{"formula": "CdSnPSb", "sg": "R3m", "case": "(11-20) surface, 4.4 Å film", "xc": "PBE+D3", "electron affinity [eV]": 4.25}
{"formula": "Si", "sg": "C2/m", "case": "(001) surface, 7.9 Å slab, dangling bonds saturated with H", "xc": "GGA-PBE", "electron affinity [eV]": 3.76}
{"formula": "WZ InP", "case": "(11-20) surface, film 4.1 angstroms in thickness", "xc": "PBE+D4", "electron affinity [eV]": 3.55, "expt.": "InP (zinc blende, F-43m): electron affinity 4.38 eV (300 K)"}
{"formula": "SnS2", "sg": "I-42d", "case": "(110) surface, 7.8 Å film", "xc": "r²SCAN", "electron affinity [eV]": 4.75, "expt.": "SnS2 (P-3m1): electron affinity 4.24 eV"}
{"formula": "Cu2O", "sg": "Pn-3m", "case": "(111) surface, 9.8 Å film", "xc": "HSE03", "electron affinity [eV]": 3.89, "expt.": "Cu2O (cuprite, Pn-3m): electron affinity 3.1 eV (300 K, approximate value)"}
{"formula": "monoclinic ZrO2", "case": "(001) surface, film 5.3 angstroms in thickness", "xc": "HSE06@PBE", "electron affinity [eV]": 2.45, "expt.": "ZrO2 (phase not stated): electron affinity 2.4 eV"}
{"formula": "GeSc2Se2Te2", "sg": "Imm2", "case": "(100) surface, film 8.4 angstroms in thickness", "xc": "optB88-vdW", "electron affinity [eV]": 4.03}
{"formula": "Hf3Se5S", "case": "two-dimensional crystal", "xc": "GGA-PBEsol", "electron affinity [eV]": 5.59}